Computed values

orthorhombic Co$_{3}$F$_{4}$O (Imm2, #44); r2SCAN+U; atomic volume 11.3 Å³ per atom
monoclinic Mn$_{2}$N$_{3}$Si (Cc, #9); r2SCAN; maximum atomic magnetic moment μ$_{max}$ 3.38 Bohr magnetons; magnetization 0.03 T; absolute value of the spin polarization at E$_{F}$ 1 %; energetic preference for ferromagnetism over the lowest-lying alternative ordering -302.5 meV per magnetic atom
cubic AsCuLi$_{2}$ (F$\bar{4}$3m, #216); r2SCAN+rVV10; atomic volume 12.9 Å³ per atom
orthorhombic CuLiO$_{4}$Sb (Imma, #74); r2SCAN; atomic volume 11.4 Å³ per atom
BC2N (Pmmn); r2SCANh; ΔH$_{f}$ -0.44 eV atom⁻¹
trigonal Cs$_{2}$F$_{6}$Te (P31c, #159); HSE06; calculated electronic band gap 6.01 eV
cubic AgLiS (F$\bar{4}$3m, #216); r2SCAN+rVV10; compression modulus 59 GPa
tetragonal NaPZn (P4/nmm, #129); an optimally tuned hybrid (PBE-based); tuned percentage of short-range HF exchange 21.5 %; mean-square spread of the Wannier orbital chosen for optimal tuning 3.93 Å²
tetragonal Co$_{2}$Fe$_{2}$Ir$_{3}$Rh (P4mm, #99); r2SCAN; atomic volume 12.8 Å³ per atom
trigonal Cs$_{2}$F$_{6}$GaLi (P$\bar{3}$m1, #164); PBE0; ΔH$_{f}$ -2.96 eV atom⁻¹
orthorhombic BaBiClO$_{2}$ (Cmcm, #63); r2SCAN+rVV10; mass per unit volume 6.39 g cm⁻³; E$_{hull}$ (compound itself excluded from the hull) -62 meV atom⁻¹; E$_{coh}$ 4.66 eV atom⁻¹
cubic Cs$_{2}$F$_{6}$InSc (Fm$\bar{3}$m, #225); r2SCAN; r2SCAN electronic dielectric constant 2.70
rhombohedral BiCdGeLi$_{5}$ (R3m, #160); PBE; atomic volume 18.1 Å³ per atom
YPt4Si2 (P42/mnm); PBE; ΔH$_{f}$ -0.95 eV atom⁻¹
tetragonal BaBiFO$_{2}$ (P4/nmm, #129); r2SCANh; ΔH$_{f}$ -2.41 eV atom⁻¹
α-O$_{6}$P$_{2}$Zn (C2/c, #15); r2SCAN; ΔH$_{f}$ -2.22 eV atom⁻¹; vs lab value: O6P2Zn (phase not stated): formation enthalpy = -497.9 kcal/mol (single crystal, 298.15 K)
triclinic Fe$_{5}$Li$_{9}$O$_{14}$ (P$\bar{1}$, #2); r2SCAN+U; mass per unit volume 3.98 g cm⁻³; E$_{hull}$ (compound itself excluded from the hull) 23 meV atom⁻¹
LiFeAlSi (F-43m), no spin; r2SCAN; modulus of rigidity (G) 59 GPa; Young's modulus 155 GPa
orthorhombic ClCrS$_{2}$Sn (Pnma, #62); PBE; mass per unit volume 4.06 g cm⁻³; E$_{hull}$ (compound itself excluded from the hull) 59 meV atom⁻¹; E$_{coh}$ 3.68 eV atom⁻¹
rhombohedral Ag$_{3}$Cs$_{3}$Sb$_{2}$ (R$\bar{3}$m, #166); HSE06; calculated electronic band gap 1.85 eV
monoclinic Cl$_{4}$InY (P2/c, #13); G0W0@r2SCAN, before the exciton; calculated G0W0 band gap without excitonic effects 5.71 eV
cubic Ba$_{2}$PtTe (Fm$\bar{3}$m, #225); r2SCAN+rVV10; calculated smallest direct gap 1.35 eV
U4CPO2 (C2/m); r2SCAN; ΔH$_{f}$ -1.69 eV atom⁻¹
hexagonal Ca$_{2}$NaP (P6$_{3}$/mmc, #194); r2SCAN+rVV10; atomic volume 29.5 Å³ per atom